First-principles data

methylated a-SiO$_{2}$ (SiOCH model) with 2.8 Si-CH$_{3}$ and 1.4 OH per nm², reaction [C2H2O2]H* + RuO4 → [C2H2O2]ORuO2(OH)* at a full inhibitor layer of acetic acid (bound by AcOH + OH* → C2H3O2* + H2O; 0.7 per nm²), 1.45 nm² cell
functional: ωB97M-V//r2SCAN+rVV10
remark: not checked against measurements; its electronic state is in doubt; one patch of a glass that a learned potential made; the slab may have a lower form
TS energy relative to separated reactants: 0.85 eV
E$_{a}$ from the adsorbed state: 1.45 eV

a-Al$_{2}$O$_{3}$ with an OH site density of 7.2 sites/nm², reaction [C2H3O2]* + Mo(cht)(CO)3 → [C2H3O2]Mo(cht)(CO)2* + CO (Mo(cht)(CO)3 = tricarbonyl(cycloheptatriene)molybdenum) at a full inhibitor layer of acetic acid (bound by AcOH + OH* → C2H3O2* + H2O; 5.4 per nm²), less one molecule per cell,, 1.11 nm² cell
functional: rev-vdW-DF2//r2SCAN+rVV10
remark: not checked against measurements; from a constrained structure, not a true saddle; one patch of a glass that a learned potential made; the reference layer relaxed to a lower form; the slab has a lower form
TS energy relative to separated reactants: 1.03 eV
E$_{a}$ from the adsorbed state: 1.77 eV

amorphous Si3N4 with 4.3 NH2 and 4.3 NH per nm², reaction [C3H4F3S]* + MoO2Cl2 → Cl* + [C3H4F3S]MoO2Cl at a full inhibitor layer of CF3C2H4SH (bound by CF3C2H4SH + NH2* → C3H4SF3* + NH3; 3.4 per nm²), 1.16 nm² cell
functional: HSE06-D3(BJ)//r2SCAN+rVV10
remark: not checked against measurements; from a constrained structure, not a true saddle; its edge-sharing tetrahedra may be unusually reactive; one patch of a glass that a learned potential made; the slab has a lower form; the true top may be higher
TS energy relative to separated reactants: -0.23 eV
E$_{a}$ from the adsorbed state: 0.30 eV

pristine Ru(0001), reaction [C6H15O3Si]* + Ru(EtCp)(dmpd) → dmpd* + [C6H15O3Si]Ru(EtCp)* (Ru(EtCp)(dmpd) = (2,4-dimethylpentadienyl)(ethylcyclopentadienyl)ruthenium) at a full inhibitor layer of trimethoxy(propyl)silane (bound by Si(nPr)(OMe)3 → SiC6H15O3* + ½ H2; 1.9 per nm²), 1.57 nm² cell
functional: optB88-vdW//r2SCAN+rVV10
remark: not checked against measurements; from a constrained structure, not a true saddle
TS energy relative to separated reactants: 3.27 eV
E$_{a}$ from the adsorbed state: 4.19 eV

pristine W(110), reaction Si2Cl6 → Si(SiCl3)Cl2* + Cl* at a full inhibitor layer of (dimethylamino)trimethylsilane (bound by SiMe3(NMe2) → SiC5H14N* + ½ H2; 2.0 per nm²), less one molecule per cell,, 1.48 nm² cell
functional: rev-vdW-DF2//r2SCAN+rVV10
remark: not checked against measurements; an unconfirmed saddle; other bonds change too
TS energy relative to separated reactants: -3.85 eV
ΔE‡ shift of the TS level by the inhibitor (inhibited − uninhibited, best site on each): -3.28 eV

pristine Cu(111), reaction HfCp(NMe2)3 → Hf(C5H5)(NMe2)2* + NMe2* (HfCp(NMe2)3 = (cyclopentadienyl)tris(dimethylamido)hafnium) at a full inhibitor layer of hexafluoroacetylacetone (enol) (bound by Hhfac → C5HO2F6* + ½ H2; 2.7 per nm²), 1.48 nm² cell
functional: optB88-vdW//r2SCAN+rVV10
remark: not checked against measurements; from a constrained structure, not a true saddle; the inhibitors move aside, over an unknown barrier
TS energy relative to separated reactants: 1.87 eV
E$_{a}$ from the adsorbed state: 2.72 eV
ΔE‡ shift of the TS level by the inhibitor (inhibited − uninhibited, best site on each): 2.27 eV

a-HfO$_{2}$ with an OH site density of 6.7 sites/nm², reaction O-H* + HfCl4 → O-HfCl3* + HCl at a full inhibitor layer of 2,2,6,6-tetramethyl-3,5-heptanedione (enol) (bound by Hthd + OH* → C11H19O2* + H2O; 1.7 per nm²), 1.19 nm² cell
functional: r2SCAN+rVV10
remark: not checked against measurements; a surface atom is drawn up, over an unknown barrier; an unconfirmed saddle; one patch of a glass that a learned potential made
TS energy relative to separated reactants: 0.60 eV
E$_{a}$ from the adsorbed state: 1.03 eV
ΔE‡ shift of the TS level by the inhibitor (inhibited − uninhibited, best site on each): 2.24 eV

GeS$_{2}$ in non-crystalline form, reaction Ge-S + H2O → Ge-OH + H-S of one molecule with one Ge-S bond, at one 2.22 Å bond picked as typical, with the attacked Ge bonded to 4 S, and the leaving S to 2 Ge at an angle of 100° to the bond
functional: r2SCAN on r2SCAN+rVV10 geometries
remark: barely checked against measurements; a learned potential made the glass; probably about 0.2 eV too low, to judge by coupled cluster on molecules; a higher saddle may lie on the way
reaction barrier measured from the free molecule and the empty glass: 0.89 eV
E$_{TS}$ − E(lowest state of the molecule beside the bond): 1.01 eV

pristine Mo(110), reaction [C4H9S]* + Mo(NMe2)4 → NMe2* + [C4H9S]Mo(NMe2)3 (Mo(NMe2)4 = tetrakis(dimethylamido)molybdenum) at a full inhibitor layer of butanethiol (bound by BuSH → C4H9S* + ½ H2; 5.9 per nm²), 1.54 nm² cell
functional: optB88-vdW//r2SCAN+rVV10
remark: not checked against measurements; an inhibitor lifts off the surface, over an unknown barrier; from a constrained structure, not a true saddle
TS energy relative to separated reactants: 6.44 eV
E$_{a}$ from the adsorbed state: 7.09 eV

clean TiN(100) surface, reaction HfCl4 → HfCl3* + Cl* at a full inhibitor layer of butanal (bound by butanal → C4H7O* + ½ H2; 5.6 per nm²), 1.78 nm² cell
functional: r2SCAN+rVV10
remark: not checked against measurements; an unconfirmed saddle; other bonds change too
TS energy relative to separated reactants: -0.36 eV
E$_{a}$ from the adsorbed state: 0.05 eV
ΔE‡ shift of the TS level by the inhibitor (inhibited − uninhibited, best site on each): 1.69 eV

La$_{2}$Si$_{2}$O$_{7}$ in non-crystalline form, reaction Si-O + H2O → Si-OH + H-O of one molecule with one Si-O bond, mean over 3 typical bonds
functional: r2SCAN+rVV10
remark: barely checked against measurements; a learned potential made the glass; probably about 0.2 eV too low, to judge by coupled cluster on molecules; the search is unsure in glasses with a metal; at some sites the attacked bond doesn't fully break; a higher saddle may lie on the way; at some sites a higher saddle may lie on the way
reaction barrier measured from the free molecule and the empty glass: 1.03 eV

hydroxylated m-ZrO$_{2}$($\bar{1}$11), bridging OH coverage 4.5 nm⁻², reaction [C6H5N]H* + Hf(NMe2)4 → [C6H5N]Hf(NMe2)3* + HNMe2 (Hf(NMe2)4 = tetrakis(dimethylamido)hafnium) at a full inhibitor layer of aniline (bound by aniline + OH* → C6H6N* + H2O; 2.3 per nm²), less one molecule per cell,, 1.33 nm² cell
functional: rev-vdW-DF2//r2SCAN+rVV10
remark: not checked against measurements; the top may be a constrained point on the way into the layer
TS energy relative to separated reactants: -0.66 eV